RPBE run on 2-atom Ti cluster on bare NiSi(010), in the setting Pnma, whose b is the shortest axis, best structure found, including reacted configurations (remark: the same calculation in r2SCAN+rVV10 missed its lab check; may include a change of the surface itself; it reacts with the surface, and a lower structure may well be missing; the thin slab distorts; the surface is metastable, as it has a lower form) finished: energy gain per atom on clustering of isolated adatoms (positive if clustering is favourable) = 0.11 eV, energy per atom relative to the bulk metal = -0.62 eV, E_bind per atom, free-atom reference (positive = stable) = 5.43 eV
transition-state theory on HSE06-D3(BJ)//r2SCAN+rVV10 run on amorphous WO3 with 4.1 OH per nm² (a model of tungsten's native oxide), reaction Ru(EtCp)2 → C14H17Ru* + H* (by C-H scission; Ru(EtCp)2 = bis(ethylcyclopentadienyl)ruthenium), 1.46 nm² cell, gas at 10 Pa (remark: r2SCAN+rVV10 missed its lab check on sticking probabilities; a higher saddle may lie on the way; an unconfirmed saddle; an upper limit; one patch of a glass that a learned potential made; with estimated vibrations) finished: decadic logarithm of the rate coefficient in s⁻¹ for reaction out of the adsorbed state at 250 °C = -3.6
r2SCAN+rVV10 run on P21/c HfO₂ with 6.25% of the cations replaced by Lu, charge-balanced by O vacancies at 1.56% site concentration, 0 GPa, Hf₃₀Lu₂O₆₃ quasirandom supercell, single configuration (remark: not checked against measurements) finished: tr(ε_∞)/3 = 4.52
HSE06//r2SCAN+rVV10 run on Si0.5Ge0.5(100)-(2×1), with one H on each dimer atom, after adsorbing 1.6 HCl per nm², reaction HCl(g) → HCl(surface, split or whole), 1.23 nm² cell (remark: r2SCAN+rVV10 missed its lab check on metals; a rebuilt layer, which a real surface needn't reach; one random arrangement of the alloy) finished: average reaction energy from zero to this coverage = -0.68 eV, mean energy of reaction for raising the coverage from 0.8 per nm² to this value = -0.66 eV
TASK on r2SCAN+rVV10 geometries run on orthorhombic (Pca2_1) Hf₀.₅Zr₀.₅O₂(111) ferroelectric capacitor with Ru(0001) electrodes at zero bias, 6 cation planes thick, ordered alloy, hcp Ru strained to fit the film, abrupt single-domain model, polarization counted from cubic fluorite, with 1/2 O removed and 1/2 F added for each outermost cation at its top interface (remark: not checked against measurements) finished: Φ_Bn(P↑) − Φ_Bn(P↓), averaged over both interfaces = 0.02 eV
r²SCAN run on MgO (magnesium oxide), H at an interstitial site complexed with H at an interstitial site (Hᵢ–Hᵢ), charge 0, C3v symmetry, local vibrational mode: the 3rd highest of 4, mainly a rattling of the whole H2 molecule, 2-fold degenerate (remark: the structure may be metastable in r2SCAN; the structure changed as it relaxed) finished: kinetic energy distribution (KED) fraction for one of the two H atoms in the defect = 0.72, mode kinetic energy fraction on the second of the defect's two H atoms = 0.19
HSE06 ΔSCF on r2SCAN+rVV10 geometries run on β-Si3N4(0001) with 6.0 NH2 and 6.0 NH per nm², Si atom (in C5H15N2Si; bonded to 2 N and C, and to N of the surface) of the adsorbed product of the step N-H* + SiMe2(NMe2)2 → N-SiMe(NMe2)2* + CH4, coverage 0.67 per nm² (remark: its lab check passed, but had no case like this; the product may have lower forms) finished: E_B(Si 2p3/2) (adsorbate-free surface E_vac = 0, calibrated to one experimental line) = 105.04 eV, Si 2p3/2 CLS relative to the substrate component = 0.37 eV
r2SCAN-D4//ωB97X-D3(BJ) run on the gas-phase dissociative ionization e⁻ + Zr(NH2)2(NMe2) → Zr(NH2)2 + NMe2⁺ + 2 e⁻ (remark: not checked against measurements; a ground state's spin is unsure; the ion is taken intact, though it has a lower isomer) finished: reaction threshold energy from thermochemistry at 0 K = 12.50 eV
r2SCAN + Boltzmann transport run on ScGe [Cmcm] (remark: this method missed its lab check) finished: ρ_a(673 K), phonon-limited = 146 uOhm cm, b-axis phonon-limited resistivity at 673 K = 79.1 uOhm cm, c-axis phonon-limited resistivity at 673 K = 26.2 uOhm cm, directionally averaged electron-phonon resistivity at 673 K = 52.1 uOhm cm
r²SCAN run on InGaZnO₄ in the amorphous phase, Zn atom (bonded to 4 O; 2.91 Å from the defect) at interstitial H (charge -1; as H on metal; nearest metals Ga at 1.6 Å, Ga at 2.6 Å, In at 2.7 Å, Zn at 2.9 Å and Ga at 3.0 Å) (remark: not checked against measurements; a learned potential made the glass; usually not the lowest form at this charge; without the cell's charged background, about 0.2 eV higher per unit of positive charge; with the core hole its sign may differ) finished: Zn 1s XPS binding energy shift (initial-state approximation) referenced to the mean of all Zn sites in the defect-free film = 0.05 eV, initial-state Zn 1s core-level shift (CLS) from the same atom's binding energy in the pristine structure = 0.00 eV
r2SCAN-D4//ωB97X-D3(BJ) run on the gas-phase dissociative electron attachment e⁻ + SnF2(OH) → SnF2 + OH⁻ (remark: not checked against measurements) finished: reaction threshold energy from thermochemistry at 0 K = 0.10 eV
harmonic transition-state theory on RPBE//rev-vdW-DF2 run on elementary step CHNH₂* → CNH₂* + H* at the Hf/N-terminated (100) surface of HfN (remark: the program warned about an electronic state) finished: log10 of the forward rate constant in s⁻¹ at 200 °C = -0.4, log10 of the forward rate constant in s⁻¹ at 300 °C = 1.9, log10 of the forward rate constant in s⁻¹ at 400 °C = 3.6, log10 k_b (s⁻¹ per site, unit coverages) at 300 °C = 5.0
RPBE//rev-vdW-DF2 run on splitting of surface-bound HBr into adsorbed bromine and hydrogen atoms on Al-terminated Al₃Ta(110) (remark: not checked against measurements) finished: surface reaction energy ΔE, each adsorbate in its own cell = -1.27 eV
LC-ωPBE-D3(BJ)/SMD//B3LYP-D4 run on the aqueous cleavage of the Si-O bond of Si(OH)3-OSiH3 (a cluster model of SiO2) by F⁻, 2 further explicit waters, etchant at 1 mol/L, associative path (remark: this method missed its lab check) finished: overall free-energy barrier ΔG‡ (25 °C, largest climb from the reactants or any earlier minimum) = 51.3 kJ/mol, base-10 logarithm of the per-bond Eyring rate in s⁻¹ at 25 °C and an etchant concentration of 1 mol L⁻¹ = 3.8
r²SCAN run on α-quartz SiO₂ [P3₂21], Al substituting for Si (Al_{Si}), M_tot = 1 μ_B at q = 0, M_tot = 0 μ_B at q = -1 (remark: from an extrapolated curve; such barriers missed their lab check, and real ones can be far lower) finished: classical barrier for hole capture at charge state -1 (configuration-coordinate diagram) = 0.05 eV, Marcus activation energy for hole capture by the defect in charge state -1 = 0.03 eV
r²SCAN run on charge-compensated Gd/Ce co-doped polar orthorhombic Hf₀.₅Zr₀.₅O₂ (Pca2_1) with Gd on 6.25% and Ce on 3.12% of cation sites and vacancies on 1.56% of O sites, zero stress, single Zr₁₅Hf₁₄Gd₂CeO₆₃ SQS cell, homogeneous polarization switching with polar and spacer layers interchanged (remark: not checked against measurements) finished: polarization reversal barrier = 44.1 meV per formula unit, relative energy of the reversed state (initial state = 0, dopants not redistributed) = 21.3 meV per formula unit, ½ΔP on switching, c-axis component = 43.9 μC/cm²
GGA-PBEsol run on interstitial N at the Σ5 (310)[001] symmetric tilt grain boundary in CsCl-type NiAl, 1.29 solute atoms per nm² (remark: not checked against measurements) finished: segregation energy at the most favorable site relative to the corresponding bulk NiAl site, negative if segregating = -1.24 eV
harmonic transition-state theory on RPBE//rev-vdW-DF2 run on formation of adsorbed CH₄ from Ti(CH₃)* and H*, leaving Ti*, on N/Ti-terminated TiN(100) (remark: the saddle is only one stage's, and another may be higher; a lower minimum lies just before the saddle; DFT didn't follow the whole path) finished: log10(k_f/s⁻¹) at 200 °C, per site at unit coverages = 12.5, log10(k_f/s⁻¹) at 300 °C, per site at unit coverages = 12.7, log10(k_f/s⁻¹) at 400 °C, per site at unit coverages = 12.8
ωB97M-V//ωB97X-D3(BJ) run on the gas-phase dissociative electron attachment e⁻ + SO2F → SO2⁻ + F (remark: not checked against measurements) finished: reaction threshold energy from thermochemistry at 0 K = 0.62 eV
r2SCAN + SOC + Boltzmann transport with a constant mean free path run on intermetallic HfGa [Pbcm], r2SCAN-relaxed structure, c < b < a (remark: not checked against measurements) finished: orbital magnetoresistance with the field perpendicular to the current (three-axis average, field × mean free path = 100 T nm) = 2.8 %, orbital magnetoresistance with the field perpendicular to the current (three-axis average, field × mean free path = 1000 T nm) = 66 %, longitudinal Lorentz-force magnetoresistance Δρ/ρ_0 (three-axis mean, B × mean free path = 100 T nm) = 0.97 %, longitudinal Lorentz-force magnetoresistance Δρ/ρ_0 (three-axis mean, B × mean free path = 1000 T nm) = 14 %
HISS run on AlN (aluminum nitride), Zn substituting for Al (Zn_{Al}), M_tot = 1 μ_B at q = 0, M_tot = 0 μ_B at q = -1 (remark: such values missed their lab check) finished: PL band width W(0 K) for electron capture by the 0 state = 0.55 eV
harmonic transition-state theory on RPBE//rev-vdW-DF2 run on CH₂C(C)CH₂(ads) → CH₂CC(ads) + CH₂(ads) on RuAl(100) with Al termination finished: log10 of the forward rate constant in s⁻¹ at 200 °C = -9.4, log10 of the forward rate constant in s⁻¹ at 300 °C = -5.4, log10 of the forward rate constant in s⁻¹ at 400 °C = -2.5, log10 k_b (s⁻¹ per site, unit coverages) at 300 °C = 2.6
transition-state theory on optB88-vdW//r2SCAN+rVV10 run on OH-terminated amorphous HfO₂ (6.7 OH nm⁻²), reaction O-H* + Hf(NMe2)4 → O-Hf(NMe2)3* + HNMe2 (Hf(NMe2)4 = tetrakis(dimethylamido)hafnium) at a full inhibitor layer of ethanethiol (bound by EtSH + OH* → C2H5S* + H2O; 3.3 per nm²), 1.19 nm² surface unit cell, gas-phase pressure of 10 Pa (remark: not checked against measurements; from a constrained structure, not a true saddle; one patch of a glass that a learned potential made; with estimated vibrations) finished: Arrhenius activation energy of the surface reaction starting from the adsorbed state at 250 °C = 1.01 eV, decadic logarithm of the rate coefficient in s⁻¹ for reaction out of the adsorbed state at 250 °C = 5.8, log10(k_rev/s⁻¹) at 250 °C = 5.7, log10 γ (γ = reaction probability per collision) at 250 °C = -11.1
r2SCAN+rVV10//rev-vdW-DF2 run on reaction 3 Rh(C2H4)2Cp(g) + 2 Si2H6(g) → Rh3Si4(s) + 3 CpH(g) + 6 C2H4(g) + 9/2 H2(g) (remark: this method missed its lab check, putting depositions too far uphill) finished: ΔE_elec of reaction = -4.70 eV, free energy change of the reaction at 200 °C, 1 bar of each gas = -10.34 eV, free energy change of the reaction at 300 °C, 1 bar of each gas = -11.44 eV, free energy change of the reaction at 400 °C, 1 bar of each gas = -12.53 eV